Relaxed structures from a DFT study of interstitial C near the interface of nitrided SiO2 on 4H-SiC(11-20)

They can include metastable forms and reference structures, such as a clean host or a free molecule. Learned potentials proposed many of the starting structures, and made any amorphous part.

A periodic cell (C69H4N12O60Si107, charge +1, net moment 1 μB), relaxed in r2SCAN:
252
Lattice="10.6618 0 0 0 10.0772 0 0.2082 1.0451 27.3764" pbc="T T T"
C 2.733 2.15 0.544
Si 2.64 0.188 0.564
Si 0.958 2.897 0.614
Si 8.022 0.414 0.704
Si 9.96 5.396 0.661
Si 6.208 7.831 0.688
Si 0.94 7.857 0.74
C 6.309 9.703 0.683
Si 6.277 2.868 0.763
N 0.887 4.658 0.844
Si 4.601 5.302 0.765
N 1.011 9.62 0.831
N 7.859 2.163 0.898
N 6.222 4.619 0.889
N 4.636 7.054 0.9
N 10.016 7.148 0.879
Si 0.075 0.255 2.142
C 0.048 2.142 2.116
C 8.946 4.678 2.114
C 7.206 7.181 2.137
C 3.623 9.681 2.103
C 8.966 9.71 2.14
Si 5.383 0.278 2.176
C 5.356 2.16 2.233
Si 3.594 2.772 2.176
Si 8.919 2.788 2.158
C 3.6 4.668 2.217
Si 1.833 5.287 2.187
Si 7.176 5.295 2.183
C 1.885 7.17 2.197
Si 3.652 7.775 2.176
Si 8.981 7.809 2.15
Si 2.705 0.281 3.649
Si 8.081 0.253 3.716
C 2.695 2.157 3.695
C 8.075 2.156 3.74
Si 0.922 2.771 3.701
Si 6.281 2.771 3.749
C 0.955 4.658 3.74
Si 9.841 5.284 3.708
C 9.847 7.185 3.71
Si 0.942 7.808 3.702
Si 6.315 7.809 3.716
C 0.941 9.703 3.715
C 6.296 9.694 3.711
C 6.294 4.672 3.753
Si 4.505 5.29 3.769
C 4.514 7.206 3.779
Si 3.468 7.962 5.117
Si 5.402 0.237 5.242
C 7.263 7.159 5.216
Si 9.008 7.8 5.246
C 3.585 9.794 5.207
Si 0.072 0.248 5.266
C 0.07 2.138 5.264
C 5.397 2.123 5.28
Si 3.605 2.734 5.257
Si 8.959 2.751 5.278
C 3.627 4.629 5.299
C 8.97 4.641 5.264
Si 1.84 5.273 5.283
Si 7.202 5.252 5.275
C 1.788 7.178 5.26
C 8.962 9.683 5.26
Si 2.705 0.27 6.809
C 2.718 2.145 6.818
C 8.089 2.094 6.824
Si 6.32 2.683 6.819
Si 0.944 2.763 6.815
C 6.374 4.532 6.822
C 0.952 4.654 6.823
Si 9.839 5.274 6.815
C 4.988 6.794 6.846
C 9.833 7.171 6.817
C 3.944 7.585 6.841
Si 0.926 7.802 6.825
Si 6.53 7.793 6.774
C 0.947 9.687 6.824
C 6.276 9.651 6.799
Si 8.085 10.298 6.812
Si 4.596 5.019 6.856
C 0.065 2.131 8.363
C 5.386 2.112 8.35
Si 3.598 2.728 8.383
Si 8.95 2.742 8.373
C 3.604 4.619 8.376
C 8.962 4.632 8.363
Si 7.191 5.244 8.367
Si 1.82 5.266 8.373
C 1.728 7.163 8.407
C 7.221 7.152 8.367
Si 8.982 7.79 8.379
C 8.951 9.673 8.365
C 3.575 9.754 8.394
Si 5.387 10.298 8.36
Si 10.724 10.317 8.381
Si 3.403 7.907 8.551
C 2.702 2.148 9.937
C 8.043 2.13 9.911
Si 0.923 2.756 9.922
Si 6.264 2.753 9.895
C 0.938 4.639 9.911
C 6.269 4.65 9.896
Si 4.492 5.279 9.901
Si 9.822 5.263 9.919
C 4.478 7.187 9.896
C 9.812 7.159 9.926
Si 6.275 7.797 9.881
C 0.932 9.686 9.942
C 6.274 9.678 9.883
Si 8.054 10.312 9.908
Si 0.898 7.794 9.953
Si 2.697 10.35 9.959
C 5.377 2.146 11.425
C 3.617 4.664 11.443
Si 1.827 5.266 11.449
Si 7.141 5.281 11.448
C 1.837 7.175 11.438
C 7.149 7.177 11.419
Si 5.392 10.322 11.426
C 10.695 2.129 11.454
Si 8.911 2.742 11.477
Si 3.59 2.773 11.479
C 8.915 4.636 11.455
Si 3.617 7.802 11.483
Si 8.935 7.796 11.451
C 3.602 9.698 11.474
C 8.926 9.688 11.453
Si 10.701 10.311 11.499
C 8.011 2.124 13.05
Si 0.882 2.723 13.029
Si 6.244 2.77 12.991
C 0.923 4.626 12.988
C 6.257 4.659 13.022
Si 4.474 5.291 13.014
Si 9.834 5.281 12.975
C 4.54 7.174 13.03
C 9.872 7.17 12.971
Si 0.98 7.79 13
Si 6.304 7.797 12.989
C 6.282 9.691 12.96
Si 2.695 10.341 13.031
Si 8.058 10.298 13.028
C 2.659 2.148 13.052
C 0.94 9.678 13.092
N 10.564 2.005 14.335
N 5.216 2.141 14.261
N 3.483 4.627 14.32
N 2.002 7.107 14.257
N 7.311 7.137 14.28
Si 1.872 5.371 14.43
N 9 9.579 14.358
Si 5.34 10.456 14.388
Si 3.637 2.875 14.488
Si 7.231 5.377 14.478
Si 3.578 7.823 14.503
Si 8.922 7.817 14.457
C 3.641 9.688 14.501
Si 8.981 2.766 14.554
C 8.987 4.667 14.555
Si 10.588 10.33 14.584
H 3.136 10.043 15.41
O 6.352 10.115 15.586
O 0.905 5.151 15.739
H 8.396 2.266 15.816
O 6.445 4.922 15.81
O 9.631 7.107 15.76
Si 9.966 5.496 15.935
O 4.184 7.311 15.914
O 3.141 2.518 16.009
O 0.438 9.889 16.087
O 4.149 4.679 17.134
Si 5.732 5.043 17.241
Si 6.397 10.012 17.173
Si 3.33 3.319 17.431
O 9.52 5.042 17.418
Si 4.639 7.589 17.442
O 5.136 9.115 17.622
O 7.778 9.331 17.589
Si 0.531 9.968 17.726
O 6.407 1.41 17.777
O 5.843 6.56 17.772
O 0.381 1.442 18.119
O 1.889 3.577 18.083
O 6.406 3.992 18.256
O 1.96 9.437 18.264
O 4.217 2.5 18.521
O 3.421 7.33 18.466
O 10.082 9.134 18.575
Si 5.827 2.559 18.725
Si 0.935 2.656 19.014
Si 9.862 5.013 19
Si 8.528 9.272 19.015
O 0.421 6.042 19.309
Si 2.743 8.507 19.343
O 10.314 3.53 19.453
O 7.884 8.013 19.794
O 8.606 5.481 19.918
O 8.268 10.582 19.944
O 3.946 9.31 20.059
O 6.307 2.321 20.232
O 1.817 2.143 20.263
O 1.778 7.911 20.497
Si 0.655 6.785 20.735
Si 8.427 6.859 20.774
Si 7.21 1.195 20.967
O 9.896 7.397 21.233
Si 4.564 9.773 21.473
O 6.15 10.136 21.459
Si 2.357 1.83 21.737
O 3.749 1.034 21.841
O 1.041 5.705 21.886
O 7.46 6.626 22.038
O 8.061 1.95 22.125
O 1.177 0.975 22.46
O 4.304 8.577 22.532
O 2.652 3.168 22.608
O 9.689 4.108 22.631
O 7.008 4.212 22.938
Si 8.334 3.273 23.028
Si 0.187 5.148 23.148
Si 6.841 5.787 23.291
O 5.306 6.299 23.561
Si 4.95 7.878 23.83
O 10.184 6.358 23.962
O 6.403 8.532 24.043
Si 1.035 10.844 24.054
Si 2.324 3.392 24.174
O 1.208 4.54 24.237
O 10.151 10.714 24.437
O 1.925 9.586 24.503
O 8.6 2.791 24.563
O 7.691 5.979 24.67
O 1.668 2.056 24.81
O 8.898 8.256 25.041
O 7.573 10.525 25.014
O 3.611 3.758 25.069
Si 9.102 6.655 25.099
O 4.028 8.224 25.133
Si 8.909 1.335 25.179
Si 7.444 8.934 25.178
Si 2.865 9.176 25.744
Si 4.054 4.011 26.593
O 9.544 6.123 26.57
O 6.916 8.402 26.609
O 3.404 10.498 26.596
O 9.185 1.327 26.77
O 5.604 3.489 26.817
H 0.417 3.632 26.761
O 4.121 5.637 26.839
O 1.902 8.377 26.778
H 5.98 11.092 27.167

A periodic cell (C69H4N12O60Si107, net moment 2 μB), relaxed in r2SCAN:
252
Lattice="10.6618 0 0 0 10.0772 0 0.2082 1.0451 27.3764" pbc="T T T"
C 2.737 2.167 0.531
Si 2.646 0.211 0.558
Si 0.962 2.915 0.614
Si 8.033 0.43 0.708
Si 4.611 5.319 0.736
Si 9.967 5.418 0.661
Si 6.229 7.843 0.661
Si 0.947 7.876 0.74
C 6.323 9.718 0.671
Si 6.286 2.883 0.761
N 0.892 4.676 0.835
N 4.645 7.073 0.798
N 1.018 9.641 0.822
N 7.871 2.18 0.892
N 6.232 4.635 0.874
N 10.025 7.17 0.866
Si 0.09 0.272 2.146
C 0.057 2.162 2.114
C 8.953 4.699 2.109
C 7.232 7.201 2.107
Si 3.669 7.787 2.094
C 3.633 9.7 2.076
C 8.98 9.731 2.137
Si 5.393 0.295 2.168
C 5.364 2.179 2.224
Si 3.6 2.787 2.17
Si 8.928 2.809 2.16
C 3.604 4.679 2.191
Si 1.84 5.307 2.182
Si 7.183 5.316 2.175
C 1.901 7.188 2.178
Si 9.005 7.83 2.15
Si 2.723 0.287 3.649
C 4.543 7.209 3.613
Si 8.092 0.278 3.718
C 2.702 2.168 3.686
C 8.081 2.182 3.737
Si 0.932 2.793 3.704
Si 6.287 2.802 3.746
C 0.956 4.683 3.739
C 6.299 4.698 3.741
Si 4.508 5.308 3.746
Si 9.843 5.314 3.713
C 9.886 7.214 3.708
Si 0.995 7.825 3.72
Si 6.335 7.826 3.677
C 0.96 9.72 3.712
C 6.307 9.718 3.701
Si 3.622 7.927 5.047
Si 5.418 0.278 5.242
C 7.289 7.203 5.188
Si 9.029 7.826 5.242
C 3.611 9.782 5.189
Si 0.089 0.264 5.265
C 0.073 2.158 5.262
C 5.398 2.162 5.268
Si 3.606 2.751 5.255
Si 8.961 2.793 5.276
C 3.615 4.639 5.285
C 8.952 4.677 5.263
Si 1.854 5.3 5.287
Si 7.171 5.31 5.281
C 1.889 7.207 5.273
C 8.98 9.718 5.26
C 4.807 7.514 6.305
Si 6.49 7.923 6.703
Si 8.107 0.296 6.809
C 2.725 2.117 6.817
C 8.08 2.172 6.82
Si 0.953 2.763 6.816
Si 6.286 2.752 6.818
C 6.27 4.64 6.822
C 0.95 4.658 6.825
Si 9.835 5.293 6.816
C 9.854 7.188 6.813
Si 0.975 7.802 6.833
C 0.957 9.689 6.823
C 6.345 9.776 6.791
Si 2.73 10.3 6.796
Si 4.437 5.066 6.927
C 4.232 6.792 7.306
C 7.15 7.195 8.316
Si 5.4 10.295 8.344
C 5.376 2.112 8.353
C 10.718 2.136 8.361
Si 3.577 2.675 8.411
Si 8.941 2.774 8.372
C 8.928 4.662 8.36
Si 1.805 5.246 8.397
Si 7.14 5.292 8.35
C 1.743 7.152 8.431
Si 8.947 7.801 8.357
C 3.608 9.645 8.362
C 8.951 9.693 8.359
Si 0.065 10.316 8.377
C 3.544 4.511 8.462
Si 3.484 7.769 8.593
C 8.034 2.132 9.909
Si 0.916 2.733 9.925
Si 6.253 2.751 9.892
C 0.906 4.622 9.929
C 6.255 4.648 9.899
Si 4.468 5.242 9.938
Si 9.794 5.266 9.919
C 9.785 7.161 9.918
Si 0.886 7.779 9.948
Si 6.255 7.789 9.889
C 0.925 9.665 9.942
C 6.268 9.673 9.886
Si 2.704 10.279 9.939
Si 8.049 10.312 9.902
C 2.685 2.076 9.953
C 4.48 7.149 10.032
C 5.365 2.133 11.429
Si 7.123 5.274 11.448
C 7.142 7.169 11.429
Si 8.923 7.788 11.449
Si 5.381 10.306 11.423
C 10.681 2.113 11.46
Si 3.57 2.737 11.483
Si 8.898 2.734 11.474
C 3.591 4.629 11.477
C 8.896 4.628 11.462
Si 1.806 5.247 11.459
C 1.815 7.157 11.457
Si 3.602 7.777 11.54
C 3.594 9.671 11.489
C 8.917 9.68 11.454
Si 10.696 10.295 11.495
Si 0.866 2.706 13.031
Si 6.228 2.756 12.99
C 0.903 4.609 13.003
C 6.24 4.645 13.029
Si 4.453 5.269 13.035
Si 9.816 5.268 12.976
C 9.856 7.156 12.977
Si 0.964 7.771 13.009
Si 6.287 7.781 12.996
C 6.269 9.676 12.966
Si 2.681 10.32 13.033
Si 8.046 10.285 13.023
C 2.641 2.125 13.066
C 7.995 2.112 13.051
C 4.525 7.151 13.086
C 0.926 9.66 13.098
N 10.547 1.99 14.342
N 5.202 2.126 14.267
N 3.462 4.605 14.348
N 1.981 7.091 14.28
N 7.297 7.123 14.29
Si 1.853 5.352 14.44
N 8.984 9.565 14.363
Si 5.324 10.44 14.387
Si 3.62 2.854 14.493
Si 7.216 5.364 14.475
Si 3.557 7.807 14.534
Si 8.908 7.803 14.456
C 3.625 9.673 14.513
Si 8.963 2.75 14.551
C 8.97 4.652 14.561
Si 10.573 10.315 14.578
H 3.122 10.043 15.416
O 6.328 10.098 15.596
H 8.38 2.253 15.816
O 6.432 4.914 15.815
O 0.886 5.132 15.754
O 9.614 7.094 15.767
Si 9.948 5.482 15.934
O 3.139 2.497 16.025
O 4.143 7.313 15.964
O 0.423 9.882 16.091
O 4.144 4.673 17.151
Si 5.727 5.037 17.244
Si 6.394 10.006 17.177
Si 3.329 3.31 17.434
O 9.507 5.033 17.425
Si 4.638 7.585 17.473
O 7.785 9.338 17.588
O 5.148 9.105 17.661
Si 0.528 9.961 17.721
O 6.406 1.404 17.784
O 5.843 6.551 17.785
O 0.386 1.433 18.131
O 1.89 3.575 18.089
O 6.404 3.988 18.26
O 1.958 9.419 18.252
O 4.215 2.495 18.531
O 3.44 7.325 18.523
O 10.085 9.131 18.585
Si 5.825 2.555 18.727
Si 0.939 2.652 19.018
Si 9.862 5.01 19.001
Si 8.529 9.272 19.015
O 0.418 6.045 19.309
Si 2.737 8.518 19.356
O 10.32 3.529 19.461
O 7.883 8.011 19.789
O 8.609 5.477 19.925
O 8.27 10.579 19.95
O 3.918 9.353 20.07
O 6.31 2.324 20.234
O 1.829 2.14 20.263
O 1.765 7.926 20.507
Si 0.651 6.79 20.735
Si 8.425 6.859 20.773
Si 7.213 1.198 20.969
O 9.892 7.398 21.234
Si 4.562 9.787 21.481
O 6.15 10.141 21.457
Si 2.364 1.84 21.742
O 3.76 1.051 21.871
O 1.046 5.709 21.881
O 7.455 6.633 22.034
O 8.064 1.958 22.123
O 1.181 0.986 22.457
O 4.308 8.575 22.52
O 2.652 3.186 22.601
O 9.7 4.109 22.621
O 7.016 4.222 22.934
Si 8.341 3.282 23.026
Si 0.195 5.149 23.145
Si 6.845 5.797 23.294
O 5.31 6.307 23.562
Si 4.954 7.888 23.828
O 10.187 6.357 23.951
O 6.406 8.547 24.029
Si 1.044 10.855 24.053
Si 2.337 3.404 24.173
O 1.219 4.55 24.234
O 10.159 10.734 24.431
O 1.935 9.597 24.491
O 8.61 2.81 24.56
O 7.699 5.992 24.666
O 1.678 2.068 24.802
O 8.914 8.272 24.984
O 7.586 10.543 24.977
O 3.63 3.761 25.058
Si 9.111 6.672 25.092
O 4.03 8.24 25.121
Si 8.917 1.352 25.177
Si 7.464 8.953 25.151
Si 2.872 9.194 25.744
Si 4.064 4.017 26.59
O 9.552 6.152 26.561
O 6.973 8.423 26.588
O 3.406 10.523 26.578
O 9.188 1.337 26.764
O 5.616 3.499 26.809
H 0.42 3.649 26.761
O 4.133 5.644 26.811
O 1.903 8.397 26.767
H 5.995 1.039 27.157

A periodic cell (C69H4N12O60Si107, charge -1, net moment 1 μB), relaxed in r2SCAN:
252
Lattice="10.6618 0 0 0 10.0772 0 0.2082 1.0451 27.3764" pbc="T T T"
C 2.69 2.116 0.525
Si 2.596 0.16 0.567
Si 0.911 2.867 0.612
Si 7.981 0.387 0.72
Si 4.557 5.268 0.732
Si 9.908 5.372 0.668
Si 0.878 7.831 0.731
Si 6.164 7.799 0.69
C 6.271 9.674 0.685
Si 6.238 2.837 0.775
N 0.834 4.629 0.816
N 4.579 7.024 0.79
N 0.963 9.596 0.816
N 7.824 2.136 0.894
N 6.181 4.59 0.874
N 9.953 7.127 0.87
Si 0.039 0.228 2.148
C 10.669 2.115 2.107
C 8.896 4.654 2.105
C 7.152 7.156 2.14
Si 3.606 7.733 2.1
C 3.586 9.642 2.078
C 8.927 9.688 2.142
Si 5.346 0.246 2.189
C 5.319 2.132 2.234
Si 3.55 2.731 2.174
Si 8.882 2.765 2.165
C 3.55 4.625 2.169
Si 1.784 5.256 2.169
Si 7.125 5.27 2.187
C 1.826 7.14 2.16
Si 8.921 7.786 2.16
C 4.471 7.159 3.621
Si 2.683 0.207 3.664
Si 8.048 0.236 3.733
C 2.656 2.078 3.675
C 8.046 2.143 3.745
Si 0.896 2.741 3.698
C 0.901 4.63 3.713
C 6.258 4.656 3.748
Si 4.45 5.244 3.742
Si 9.79 5.272 3.71
C 9.762 7.172 3.717
Si 0.876 7.779 3.694
Si 6.251 7.78 3.741
C 0.903 9.671 3.708
C 6.264 9.671 3.717
Si 6.246 2.757 3.763
Si 3.475 7.828 5.043
Si 3.573 2.686 5.232
C 3.557 4.514 5.215
Si 1.825 5.244 5.25
C 1.742 7.155 5.193
C 3.589 9.69 5.223
Si 0.058 0.231 5.273
Si 5.391 0.21 5.271
C 0.047 2.13 5.266
C 5.372 2.102 5.283
Si 8.934 2.766 5.285
C 8.927 4.656 5.266
Si 7.136 5.281 5.295
C 7.142 7.18 5.316
Si 8.934 7.792 5.291
C 8.941 9.684 5.273
C 4.208 6.891 6.304
Si 8.079 0.261 6.824
C 2.721 2.107 6.814
C 8.066 2.145 6.832
Si 0.955 2.759 6.81
Si 6.277 2.753 6.817
C 6.282 4.625 6.814
C 0.949 4.652 6.812
Si 4.478 5.203 6.783
Si 9.836 5.283 6.815
C 9.863 7.179 6.827
Si 0.987 7.788 6.805
C 0.955 9.678 6.819
C 6.307 9.714 6.822
Si 2.727 10.294 6.816
Si 6.434 7.846 6.967
C 4.901 7.125 7.509
Si 1.862 5.287 8.348
C 0.076 2.146 8.363
C 5.395 2.145 8.363
Si 3.61 2.756 8.364
Si 8.957 2.776 8.369
C 3.605 4.628 8.362
C 8.951 4.658 8.362
Si 7.16 5.317 8.353
C 1.907 7.188 8.364
Si 9.049 7.815 8.403
C 3.618 9.724 8.393
C 8.982 9.707 8.37
Si 0.089 10.331 8.374
Si 5.406 10.33 8.363
C 7.336 7.197 8.459
Si 3.686 7.854 8.578
C 2.73 2.154 9.935
C 8.063 2.154 9.916
Si 0.956 2.776 9.907
Si 6.282 2.789 9.89
C 0.963 4.662 9.902
C 6.29 4.678 9.903
Si 4.519 5.323 9.88
Si 9.851 5.29 9.9
C 9.919 7.185 9.933
Si 1.017 7.806 9.915
Si 6.332 7.815 9.935
C 0.976 9.699 9.937
C 6.304 9.705 9.9
Si 2.742 10.348 9.938
Si 8.082 10.336 9.906
C 4.551 7.207 10.1
C 5.405 2.17 11.435
C 3.647 4.677 11.449
Si 1.865 5.285 11.436
Si 7.172 5.308 11.443
Si 9.005 7.815 11.448
Si 5.422 10.344 11.428
C 10.726 2.148 11.451
Si 3.615 2.793 11.466
Si 8.941 2.766 11.464
C 8.947 4.66 11.455
C 1.891 7.195 11.458
C 7.221 7.202 11.468
C 3.632 9.725 11.497
C 8.966 9.709 11.456
Si 10.742 10.326 11.483
Si 3.664 7.827 11.565
Si 0.912 2.743 13.018
Si 6.272 2.792 12.987
C 0.954 4.645 12.989
C 6.29 4.681 13.032
Si 4.503 5.311 13.015
Si 9.868 5.301 12.965
C 9.917 7.189 12.988
Si 1.021 7.806 12.999
Si 6.349 7.815 13.017
C 6.316 9.712 12.975
Si 8.093 10.316 13.02
Si 2.726 10.364 13.031
C 8.041 2.144 13.05
C 2.685 2.167 13.058
C 4.586 7.192 13.115
C 0.973 9.696 13.095
N 10.596 2.023 14.339
N 5.247 2.162 14.273
N 3.514 4.643 14.336
N 2.031 7.126 14.279
N 7.353 7.158 14.321
Si 1.904 5.387 14.424
N 9.03 9.597 14.367
Si 5.363 10.476 14.385
Si 9.011 2.782 14.543
Si 3.663 2.893 14.477
Si 7.265 5.397 14.478
Si 3.603 7.845 14.543
Si 8.965 7.833 14.461
C 3.665 9.713 14.517
C 9.02 4.684 14.558
Si 10.618 10.348 14.567
H 3.164 10.086 15.42
O 6.348 10.121 15.609
O 0.942 5.159 15.747
H 8.432 2.289 15.813
O 6.484 4.945 15.827
O 9.673 7.124 15.777
Si 10.003 5.51 15.924
O 3.169 2.536 16.012
O 4.159 7.36 15.994
O 0.456 9.906 16.089
O 4.178 4.701 17.154
Si 5.762 5.065 17.244
Si 6.422 10.029 17.184
Si 3.36 3.335 17.421
O 9.563 5.054 17.42
Si 4.666 7.614 17.496
O 7.812 9.355 17.588
O 5.183 9.132 17.698
Si 0.547 9.976 17.715
O 6.45 1.427 17.795
O 5.87 6.574 17.8
O 0.412 1.449 18.128
O 1.925 3.591 18.094
O 6.429 4.013 18.27
O 1.969 9.421 18.257
O 4.244 2.511 18.515
O 3.477 7.347 18.559
O 10.104 9.155 18.593
Si 5.851 2.577 18.725
Si 0.971 2.664 19.014
Si 9.898 5.025 18.996
Si 8.546 9.284 19.016
O 0.447 6.061 19.326
Si 2.747 8.534 19.371
O 10.356 3.544 19.463
O 7.9 8.016 19.782
O 8.637 5.485 19.918
O 8.27 10.58 19.962
O 3.907 9.4 20.083
O 6.316 2.336 20.239
O 1.852 2.134 20.259
O 1.778 7.939 20.527
Si 0.661 6.804 20.754
Si 8.435 6.863 20.766
Si 7.212 1.205 20.975
O 9.896 7.411 21.24
Si 4.553 9.805 21.501
O 6.141 10.158 21.473
Si 2.345 1.835 21.752
O 3.746 1.058 21.919
O 1.038 5.722 21.905
O 7.45 6.631 22.016
O 8.069 1.959 22.127
O 1.149 0.978 22.444
O 4.297 8.572 22.513
O 2.603 3.189 22.605
O 9.696 4.106 22.646
O 7.008 4.219 22.913
Si 8.332 3.28 23.037
Si 0.184 5.158 23.167
Si 6.827 5.794 23.272
O 5.286 6.294 23.526
Si 4.915 7.868 23.828
O 10.162 6.365 23.96
Si 0.995 10.842 24.042
O 6.361 8.524 24.057
Si 2.301 3.392 24.184
O 1.209 4.564 24.256
O 10.108 10.723 24.413
O 1.888 9.585 24.474
O 8.571 2.796 24.57
O 7.67 5.984 24.647
O 1.617 2.06 24.791
O 8.871 8.262 25
O 7.538 10.525 24.975
O 3.608 3.707 25.055
Si 9.076 6.663 25.1
O 3.959 8.197 25.1
Si 8.871 1.332 25.184
Si 7.418 8.937 25.181
Si 2.807 9.158 25.737
Si 4.025 3.966 26.597
O 9.5 6.117 26.557
O 6.934 8.396 26.612
O 3.35 10.476 26.574
O 1.815 8.364 26.737
O 9.137 1.297 26.767
O 5.575 3.448 26.816
H 0.374 3.593 26.755
O 4.095 5.596 26.791
H 5.936 11.073 27.176
